When Bi substituting for Mn in Rb2MnS2 (Ibam) (1 in 6) is calculated with PW91 (remark: not the ground state), the net magnetic moment of the simulation cell (spin only) is 26 μB and the largest local magnetic moment (spin contribution) is 4.372 μB.
We ran PBE on Si-site Ga in β-silicon nitride (#176) (dopant: Ga, 16.7%) (remark: doubtful) and found that its net magnetic moment of the simulation cell (spin only) is 0.268 μB and its largest local magnetic moment (spin contribution) is 0.045 μB.
We ran PBEsol on Mo-site Fe (next to 3 S and 3 Te) in ordered MoS0.5Te1.5 (#156) (dopant: Fe, 12.5%) (remark: doubtful: the moment doesn't fit the electron count, so bands are partly filled on this k-mesh) and found that its net magnetic moment of the simulation cell (spin only) is 2.125 μB and its largest local magnetic moment (spin contribution) is 2.037 μB.
We ran LDA on a neutral Ga vacancy in InGaPAs (P3m1) (36-atom cell) (remark: doubtful) and found that its net magnetic moment of the simulation cell (spin only) is 0.118 μB and its largest local magnetic moment (spin contribution) is 0.028 μB.
We ran r2SCAN on a neutral Pb-on-Al antisite in Pb2AlNbO6 (P4/mmm) (40-atom cell) (remark: doubtful) and found that its net magnetic moment of the simulation cell (spin only) is 0.105 μB and its largest local magnetic moment (spin contribution) is 0.026 μB.
When O-site N in silicon dioxide (SiO2) (#141) (dopant: N, 5%) is calculated with PBE, the net magnetic moment of the simulation cell (spin only) is 1 μB.
When Ti-site Bi in TiSiC2 (#186) (dopant: Bi, 25%) is calculated with r²SCAN0 (remark: doubtful: the k-mesh, or the interpolation on it, may be too coarse), the net magnetic moment of the simulation cell (spin only) is 0.041 μB and the largest local magnetic moment (spin contribution) is 0.031 μB.
We ran PBEsol on Cl-site Te in hydrophilite (calcium chloride) (1-in-16 replacement) and found that its net magnetic moment of the simulation cell (spin only) is 1 μB and its largest local magnetic moment (spin contribution) is 0.435 μB.
When Mg-site Cu in parascandolaite (potassium magnesium trifluoride) (dopant: Cu, 25%) is calculated with LDA+U, the net magnetic moment of the simulation cell (spin only) is 1 μB and the largest local magnetic moment (spin contribution) is 0.733 μB.
When Ag substituting for Pb in PbF2 (Fm-3m) (1 in 8) is calculated with r2SCAN, the net magnetic moment of the simulation cell (spin only) is 1 μB and the largest local magnetic moment (spin contribution) is 0.248 μB.
We ran PBEsol on Sc-site Zr in ordered Sc0.25Ga0.25Al0.5N (#6) ((010) biaxial strain ε = +3% (a {11-20} plane of the underlying hexagonal structure), substituted fraction 1/4) and found that its net magnetic moment of the simulation cell (spin only) is 0.926 μB and its largest local magnetic moment (spin contribution) is 0.141 μB.
When a neutral missing N atom (next to 3 Si) in HfSi5N8 (#82) (simulation box of 28 atoms) is calculated with PBE, the net magnetic moment of the simulation cell (spin only) is 1 μB and the largest local magnetic moment (spin contribution) is 0.075 μB.
When N substituting for C in 2H-SiC (P63mc) (1 in 18) is calculated with PBE (remark: doubtful), the net magnetic moment of the simulation cell (spin only) is 0.119 μB and the largest local magnetic moment (spin contribution) is 0.003 μB.
We ran LDA on Sn-site vanadium (site 1 of 3) in ordered Sn1.5GeSi0.5N4 (#6) (dopant: V, 16.7%) and found that its net magnetic moment of the simulation cell (spin only) is 0.926 μB and its largest local magnetic moment (spin contribution) is 0.771 μB.
When Sn-site Mn in SnGe5 (#156) (1-in-4 replacement) is calculated with LAK, the net magnetic moment of the simulation cell (spin only) is 3.656 μB and the largest local magnetic moment (spin contribution) is 3.851 μB.
When In-site Hg (7-fold site) in SnIn2Cd3O8 (#1) (1-in-4 replacement) is calculated with PBEsol (remark: doubtful), the net magnetic moment of the simulation cell (spin only) is 0.998 μB.
We ran PBE on a neutral H interstitial in YNbO4 (P2/c) (24-atom cell) and found that its net magnetic moment of the simulation cell (spin only) is 1 μB.
When Mg-site In in alpha-magnesium hydride (#136) (1-in-16 replacement) is calculated with PBEsol (remark: doubtful), the net magnetic moment of the simulation cell (spin only) is 0.099 μB and the largest local magnetic moment (spin contribution) is 0.024 μB.
When a neutral missing W atom in 2H-tungsten diselenide (+2.4% biaxial strain in the (0001) plane, 24-atom supercell) is calculated with PBE0 (remark: doubtful: the moment doesn't fit the electron count, so bands are partly filled on this k-mesh), the net magnetic moment of the simulation cell (spin only) is 1.5 μB and the largest local magnetic moment (spin contribution) is 0.178 μB.
We ran PBE on Cd-site Tl in CdLu2S4 (#141) (1-in-4 replacement) (remark: doubtful) and found that its net magnetic moment of the simulation cell (spin only) is 0.099 μB and its largest local magnetic moment (spin contribution) is 0.021 μB.
We ran r2SCAN on As-site Te in boron subarsenide (B6As) (1-in-4 replacement) (remark: doubtful) and found that its net magnetic moment of the simulation cell (spin only) is 0.344 μB and its largest local magnetic moment (spin contribution) is 0.081 μB.
We ran PBEsol+D3(BJ) on a neutral Be vacancy in Be4Se3S (P-43m) (64-atom cell) (remark: doubtful: the moment doesn't fit the electron count, so bands are partly filled on this k-mesh) and found that its net magnetic moment of the simulation cell (spin only) is 1.499 μB and its largest local magnetic moment (spin contribution) is 0.139 μB.
We ran r²SCAN+rVV10 on N-site C (site 1 of 7) in In3Sc2Y2N7 (#44) (dopant: C, 14.3%) (remark: doubtful: the moment doesn't fit the electron count, so bands are partly filled on this k-mesh) and found that its net magnetic moment of the simulation cell (spin only) is 0.732 μB and its largest local magnetic moment (spin contribution) is 0.373 μB.
We ran PBE+D3(BJ) on a neutral Zn vacancy (next to 3 S and 1 Se) in Zn2SSe (P3m1) (36-atom cell) (remark: doubtful: the moment doesn't fit the electron count, so bands are partly filled on this k-mesh) and found that its net magnetic moment of the simulation cell (spin only) is 0.558 μB and its largest local magnetic moment (spin contribution) is 0.068 μB.